| formula | case | method | remark | TS energy shift, covered minus clean surface, gas-referenced [eV] |
|---|---|---|---|---|
| RhCl₃* → RhCl₂* + Cl* on Rh(111) precovered with 7.0 CH₃/nm² | slab area 1.01 × 10⁻¹⁴ cm² per cell | r2SCAN+rVV10//rev-vdW-DF2 | the same calculation in rev-vdW-DF2 missed its lab check on clean surfaces' barriers; the saddle has no imaginary mode on a rigid slab; the slab's lower magnetic state isn't used; the clean surface's value is doubtful | 1.84 |
| reaction Co(tmeda)Cl2* + Si* → Co(tmeda)Cl* + SiCl* on Si-terminated CoSi2(111) precovered with 16.1 Si per nm² | 1.49 nm² cell, tmeda: tetramethylethylenediamine | optB88-vdW//rev-vdW-DF2 | the same calculation in rev-vdW-DF2 missed its lab check on clean surfaces' barriers; the barrier may be too low, as DFT didn't follow the whole path; the clean surface was searched harder than the layer; only an estimate, as no saddle converged; a reactant or product has no intact minimum; it binds differently on the clean surface | 1.17 |